Simulation summary

formula; space group; system; theory; remark; result
TaMnCo2; Fm-3m; (110) surface, 8.3 Å film; r²SCAN; -; "density of states within about 0.2 eV of the Fermi level 0.621 states/eV per atom; spin polarisation near the Fermi level -11.80 %; largest spin moment on one atom 3.894 μB"
CaCoPdGe2; No. 119; -; HSE06; -; "density of states within about 0.2 eV of the Fermi level 0.349 states/eV per atom; spin polarisation near the Fermi level 5.65 %; largest spin moment on one atom 1.817 μB"
CaIn3Bi2; C2/c; (001) surface, 17.9 Å film; PBEsol; doubtful: the cells may differ in a second way, such as a distortion that only some of them made, so their differences needn't come from the stated change; density of states within about 0.2 eV of the Fermi level 0.468 states/eV per atom
SrAu2Zn2; P4/nmm; (100) surface, 9.0 Å film; PBEsol; doubtful: the k-mesh, or the interpolation on it, may be too coarse; density of states within about 0.2 eV of the Fermi level 0.423 states/eV per atom
(001) MnPt2Zn8 surface; No. 71; 10.5 Å slab; HSE06; not the ground state; "density of states within about 0.2 eV of the Fermi level 0.309 states/eV per atom; largest spin moment on one atom 4.176 μB"
FeAuSb4; P21/c; (010) surface, 12.8 Å film; PBEsol; -; "density of states within about 0.2 eV of the Fermi level 0.480 states/eV per atom; spin polarisation near the Fermi level 2.73 %; largest spin moment on one atom 1.017 μB"
Ti2Mo; I4/mmm; -; r²SCAN; -; "density of states within about 0.2 eV of the Fermi level 1.530 states/eV per atom; mean Fermi velocity 2.743 10⁵ m/s"
(11-20) ordered Ta0.5Nb0.5N surface; No. 187; 7.3 Å slab; vdW-DF-cx; -; density of states within about 0.2 eV of the Fermi level 0.523 states/eV per atom
CaYS2; -; (110)-oriented film, ~11 Å thick ({100} of the parent cubic lattice), outermost Ca replaced by Sr; SOGGA; -; density of states within about 0.2 eV of the Fermi level 0.288 states/eV per atom
(010) ScZrGa4 surface; No. 44; 6.6 Å slab; r²SCAN+SOC; -; density of states within about 0.2 eV of the Fermi level 0.538 states/eV per atom
Ag5Cu4; P-3m1; -; GAM; -; density of states within about 0.2 eV of the Fermi level 0.268 states/eV per atom
CaIrGaAl; C2/m; (001) surface, 14.2 Å film; OFR2; -; density of states within about 0.2 eV of the Fermi level 0.449 states/eV per atom